{"formula": "HfSeHBr", "sg": "R3m", "case": "sheet, 1 layer", "xc": "BEEF-vdW", "remark": "doubtful: it includes the strain energy of another functional's geometry", "formation energy [eV/atom]": -1.07}
{"formula": "BaHfSe3", "sg": "Cmcm, #63", "case": "(001) face, 5.2 Å thin film", "xc": "r2SCAN meta-GGA", "ionization potential [eV]": 4.90}